First-principles data

an initially uncovered monoclinic-phase WO3 (001) facet following adsorption of 0.9 HCl per square nanometre (1.08 nm² surface cell) was studied in r²SCAN+rVV10, where its mean net atomic charge (Bader) before modification, surface W that gains 1 added Cl neighbors equals 3.13 e, its average Bader charge on surface W atoms with 1 added Cl, after surface modification equals 3.13 e, its mean W–O back-bond length before modification, for back bonds that stay intact, surface W bonded to 1 of the added Cl equals 1.851 Å and its mean d(W–O) of intact back bonds, post-modification, surface W with 1 added Cl equals 1.882 Å.
Within r²SCAN+rVV10, H-saturated Si(110) (one H bonded to each top Si atom) after 9.6 H per nm² has been adsorbed (1.25 nm² surface cell) (remark: a rebuilt layer, which a real surface needn't reach) is found to have a mean net atomic charge (Bader) before modification, surface Si that gains 1 added H neighbors of -0.01 e and an average Bader charge on surface Si atoms with 1 added H, after surface modification of 0.67 e.